| Compound | Space group | System | Method | Result |
|---|---|---|---|---|
| tetragonal SrFe2P2 | I4/mmm, No. 139 | - | LDA | density of states within about 0.2 eV of the Fermi energy 0.470 states/eV per atom |
| trigonal Sn5Si | P3m1, No. 156 | - | r2SCAN | V/N 32.6 Å³ per atom |
| trigonal ZrSiGe2 | P3m1, No. 156 | - | PBEsol | heat of formation 0.32 eV atom⁻¹ |
| rhombohedral IrCu2Al | R3m, No. 160 | under 2.5 GPa pressure | PET-OMAD-S (machine-learned potential) | V/N 12.4 Å³ per atom |
| ScVTe10 | - | nanosheet, +0.8% equibiaxial in-plane strain | PET-OMat-S (machine-learned potential) | elastic strain energy 0.985 meV per atom; mean in-plane 2D stress (positive = tensile) 0.432 N/m |
| Cu2S | Pn-3m | - | PBEsol | elastic constant C11 75.98 GPa; elastic constant C12 74.62 GPa; elastic constant C44 -0.31 GPa |
| TaWMo2S8 | Imm2 | +3.6% biaxial strain in the (010) plane | r2SCAN+D3(BJ) | density of states within about 0.4 eV of the Fermi energy 0.192 states/eV per atom; elastic strain energy 40.06 meV per atom; mean biaxial stress (tension positive) 9.210 GPa |
| monoclinic ZrCl4 | P2/c, No. 13 | ε_biax = -1.2% in the (001) plane | HSE06@PBE | computed min. direct gap 5.183 eV |